First-principles data

r2SCAN meta-GGA run on InGaZnO4 (amorphous, quench rate = 3 K/ps), H atom (neighbours In at 1.70 Å (which has 3 O); nearest O at 2.77 and 2.80 Å) at interstitial H (charge -1; as H on metal; nearest metals In at 1.7 Å, Zn at 2.5 Å, Ga at 2.7 Å, Ga at 2.7 Å and Ga at 3.6 Å) (remark: such values missed their lab check, which had only other elements; a learned potential made the glass; usually not the lowest form at this charge; includes a lasting rearrangement of the glass) finished: ²H quadrupole coupling constant C_Q = 0.069 MHz, quadrupolar asymmetry = 0.02
PBEsol on HSE06 geometries run on wurtzite ZnO [P63mc], Mn on Zn's site, charge +2, spin 3/2, about Cs symmetry, nucleus: Zn with 4 O at 1.93 to 2.13 Å, 3.32 Å from the atom with the most spin, mean of 2 alike (remark: the isotropic part lacks core polarization) finished: isotropic part of the zinc-67 hyperfine coupling = 3.41 MHz, axial hyperfine parameter b(⁶⁷Zn) (where A∥ = a + 2b) = 0.29 MHz
DFT (PBEsol) run on hydroxylated (-111) face of monoclinic-phase HfO2 with singly coordinated OH at 2.3 nm⁻² and bridging OH at 2.3 nm⁻², band of the bend of OH bonded to two Hf and Mo (the lower in wavenumber of 2 such; one mode per cell) at the reacting site after the step Mo(CO)6 → Mo(CO)5* + CO, 1.3 nm² per periodic cell (remark: not checked against measurements; the product may have lower forms) finished: infrared intensity per cell for polarization perpendicular to the surface = 2.3 km/mol
rev-vdW-DF2 run on CH2OH(ads) → HCHO(ads) + H(ads) on Si-terminated NiSi2(111) finished: O-H bond length in the transition state (breaking bond) = 1.34 angstrom, absolute value of the transition-state imaginary frequency, frozen slab = 1363 1/cm, net QTAIM charge on the adsorbate in the transition state = -1.09 e, ZPE(TS) − ZPE(reactant state) = -0.16 eV
r2SCAN meta-GGA run on LiNbO3 [R3c], LiNbO3-type structure, in shear on (11-20) along [1-100], other stresses relaxed finished: elastic strain energy per atom at a shear strain of 17.5% = 63.7 meV atom⁻¹, elastic strain energy per atom at a shear strain of 19.2% = 73.9 meV atom⁻¹, elastic strain energy per atom at a shear strain of 21% = 81.3 meV atom⁻¹
optB88-vdW//rev-vdW-DF2 run on nitrogen adatom layer on (110)-oriented tetragonal-phase MoSi2 with Mo/Si surface termination, slab cell with a surface area of 1.25 nm² (remark: not checked against measurements; the surface itself rearranges; at best metastable in rev-vdW-DF2; lies above a mixture of thinner and denser layers in rev-vdW-DF2; may be far too high, as forms that rebuild the surface were set aside) finished: ΔE_f per adsorbate at 11.2 nm^-2 vs. N2(g), mean = -0.55 eV
HSE06 ΔSCF on r2SCAN geometries run on B3 AlAs, antisite As on the Al sublattice (AsAl), charge 0, atom: As with 4 As at 2.59 to 2.61 Å, part of the defect (remark: such values missed their lab check) finished: As 3d core-level shift relative to the perfect crystal = 1.11 eV
vdW-DF2 run on Sn(NMe2)4 adsorbed on W(110), with half a layer of O in threefold hollows (2×1), coverage 0.88 per nm², intact (remark: not checked against measurements; at best metastable, as a reacted form is lower in r2SCAN+rVV10) finished: electronic adsorption energy ΔE_ads, exothermic negative = -1.56 eV